[r2SCAN] FeRh₅Pd₂ [I4/mmm]: width of hyperbolic range = 0.00 eV, mean interband ε2 from 800 to 2500 nm = 90
[r2SCAN+rVV10] RbAuBr₃ [C2/m]: elastic constant (C11) = 28.7 GPa, elastic constant (C12) = 9.7 GPa, elastic constant (C13) = 17.2 GPa, elastic constant (C22) = 35.2 GPa, elastic constant (C23) = 16.3 GPa, elastic constant (C33) = 18.1 GPa
[r2SCAN] WMo2 [P-3m1]: mean Bader charge (W) = -0.17 e, mean Bader charge (Mo) = 0.09 e
[r2SCAN] CuRhF₆ [P3̄1c]: net magnetic moment = 0.25 μB/atom
[r2SCAN+rVV10] ScPSe₃S [P1̄]: mean Bader charge (Sc) = 1.81 e, mean Bader charge (P) = 0.75 e, mean Bader charge (Se) = -0.56 e, mean Bader charge (S) = -0.88 e
[r2SCAN] Li4BiCuO6 [C2]: energy above hull = 9 meV/atom, cohesive energy = 4.00 eV/atom, density = 5.71 g/cm³, formation energy with spin-orbit coupling = -1.497 eV/atom
[r2SCAN+rVV10] MnPt3Se8 [R-3m]: net magnetic moment = 0.00 μB/atom
[r2SCAN] KZn(CO3)F [P-6c2]: electron mass (in the ab plane) = 0.58 m_e, electron mass (along c) = 0.64 m_e